Compound & Space group & Theory & Formation energy per atom [eV atom⁻¹] \\
\hline
tetragonal Ir₅CoMg₂B₂ & P4/mbm & r2SCAN meta-GGA & -0.4 \\